Q: What does DFT-LDA give for α-NaFeO2-type NaInO2?
A: The ΔHf is -1.97 eV atom⁻¹.

Task: estimate the GGA-PBEsol result for ordered In1.5Al0.5PBi (R3m).
Answer: ΔHf 0.01 eV atom⁻¹

Q: What does WC give for AlWCO (P3m1) (remark: doubtful: it includes the strain energy of another functional's geometry)?
A: The ΔHf is -0.69 eV atom⁻¹.

Task: estimate the GGA-PBE result for ordered Cs0.5Rb0.5PbBr3 (P4/mmm) (remark: doubtful: it includes the strain energy of another functional's geometry).
Answer: ΔHf -1.41 eV atom⁻¹

Q: What does revPBE give for ordered CdS0.5Se0.5 (P4/mmm)?
A: The ΔHf is -0.51 eV atom⁻¹.

Q: What does GGA-PBE give for ordered Zr0.25Hf0.25Ti0.5O2 (P-1)?
A: The ΔHf is -3.24 eV atom⁻¹.

Task: estimate the r2SCAN+rVV10 result for AlB3N4 (P-6m2) (remark: doubtful: it includes the strain energy of another functional's geometry).
Answer: ΔHf -0.76 eV atom⁻¹

Task: estimate the MS2 result for Ge2Sc2STe4 (Cm) (remark: doubtful: it includes the strain energy of another functional's geometry).
Answer: ΔHf -0.77 eV atom⁻¹

Task: estimate the DFT-LDA result for ZnSnO2 (Pmm2) (remark: doubtful: it includes the strain energy of another functional's geometry).
Answer: ΔHf -1.25 eV atom⁻¹

Task: estimate the WC result for Ni2InSb (Immm) (remark: doubtful: it includes the strain energy of another functional's geometry).
Answer: ΔHf 0.04 eV atom⁻¹

Q: What does r²SCAN give for Pb2In2O5 (Ima2)?
A: The ΔHf is -1.46 eV atom⁻¹.

Q: What does PBE+U give for GdNdPb9 (Pmmn)?
A: The ΔHf is -0.10 eV atom⁻¹.

Q: What does vdW-DF-C09 give for RuCo7 (P4/mmm) (remark: doubtful: it includes the strain energy of another functional's geometry)?
A: The ΔHf is 0.09 eV atom⁻¹.

Q: What does PBE+U give for KTl2CrO3 (Pnma)?
A: The ΔHf is -1.32 eV atom⁻¹.

Task: estimate the MS2 result for Ta3SiC4 (P-43m) (remark: doubtful: it includes the strain energy of another functional's geometry).
Answer: ΔHf 0.20 eV atom⁻¹

Task: estimate the GGA-PBEsol result for RuIr3Si8 (Cmmm).
Answer: ΔHf -0.48 eV atom⁻¹

As measured, GeO2 (phase not stated) has a formation enthalpy of -138.7 kcal/mol (crystalline).
Q: What does MACE-MPA-0 (machine-learned potential) give for GeO2 (I4/m) (remark: doubtful: it includes the strain energy of another functional's geometry)?
A: The ΔHf is -1.75 eV atom⁻¹.

Task: estimate the GGA-PBE result for NaAgO (F-43m).
Answer: ΔHf -0.53 eV atom⁻¹

Q: What does GGA-PBEsol give for Co5Pd (Cm) (ferromagnetically ordered)?
A: The ΔHf is 0.06 eV atom⁻¹.

Q: What does DFT-LDA give for PdCoB2 (Pmn21) (remark: doubtful: it includes the strain energy of another functional's geometry)?
A: The ΔHf is -0.22 eV atom⁻¹.

Task: estimate the r²SCAN result for Au3CuSn4 (P2/m).
Answer: ΔHf -0.10 eV atom⁻¹

Task: estimate the r²SCAN result for Zr8Mo4CN3 (P-3m1).
Answer: ΔHf -0.61 eV atom⁻¹

Task: estimate the GGA-PBE result for ordered Hf0.25Zr0.25Ti0.5Si (Pm).
Answer: ΔHf -0.80 eV atom⁻¹

Task: estimate the PBE+D3(BJ) result for GaAl6P7 (R3m) (remark: doubtful: it includes the strain energy of another functional's geometry).
Answer: ΔHf -0.56 eV atom⁻¹